{"compound": "amorphous InGaZnO_x (In/Ga/Zn molar ratio 1/1/4)", "system": "O atom (bonded to 1 Ga and 3 Zn; 3.17 Å from the defect) at interstitial H (charge -1; as H on metal; nearest metals Zn at 1.7 Å, In at 2.0 Å, Zn at 2.4 Å, Zn at 3.1 Å and Ga at 3.3 Å)", "method": "DFT-r2SCAN", "remark": "not checked against measurements; a learned potential made the glass; usually not the lowest form at this charge; without the cell's charged background, about 0.2 eV higher per unit of positive charge; with the core hole its sign may differ", "initial-state O 1s core-level binding energy shift relative to the O average in the defect-free film [eV]": 0.93, "initial-state O 1s core-level binding energy shift relative to the same atom in the defect-free structure [eV]": 0.09}
{"compound": "a-InGaZnO4 model prepared by cooling at 270 K/ps", "system": "O atom (bonded to 1 In and 2 Ga; 3.44 Å from the defect) at an O vacancy holding two H (charge +2; as one H on metal and a hydroxyl; the missing O was bonded to 2 In and 2 Zn; nearest metals Zn at 1.7 Å, Zn at 1.9 Å, In at 2.9 Å, In at 3.4 Å and Ga at 3.5 Å)", "method": "DFT-r2SCAN", "remark": "not checked against measurements; a learned potential made the glass; includes a lasting rearrangement of the glass; without the cell's charged background, about 0.2 eV higher per unit of positive charge; with the core hole its sign may differ", "initial-state O 1s core-level binding energy shift relative to the O average in the defect-free film [eV]": -0.12, "initial-state O 1s core-level binding energy shift relative to the same atom in the defect-free structure [eV]": 0.11}
{"compound": "amorphous In-Ga-Zn oxide (In:Ga:Zn = 1:3:2)", "system": "O atom (bonded to 1 Ga and 3 Zn; 3.38 Å from the defect) at an O vacancy (charge 0; the missing O was bonded to 1 In, 1 Ga and 2 Zn; nearest metals Ga at 1.4 Å, Zn at 1.4 Å, In at 2.5 Å, Zn at 2.7 Å and Zn at 3.4 Å)", "method": "DFT-r2SCAN", "remark": "not checked against measurements; a learned potential made the glass; with the core hole its sign may differ", "initial-state O 1s core-level binding energy shift relative to the O average in the defect-free film [eV]": 0.33, "initial-state O 1s core-level binding energy shift relative to the same atom in the defect-free structure [eV]": 0.14}
{"compound": "non-crystalline In-Zn oxide of metal composition In:Zn = 2:1", "system": "O atom (bonded to 4 In; 3.86 Å from the defect) at an O vacancy (charge 0; the missing O was bonded to 2 In and 2 Zn; nearest metals In at 1.7 Å, Zn at 2.2 Å, In at 2.4 Å, Zn at 2.6 Å and Zn at 3.3 Å)", "method": "DFT-r2SCAN", "remark": "not checked against measurements; a learned potential made the glass; with the core hole its sign may differ", "initial-state O 1s core-level binding energy shift relative to the O average in the defect-free film [eV]": 0.27, "initial-state O 1s core-level binding energy shift relative to the same atom in the defect-free structure [eV]": 0.17}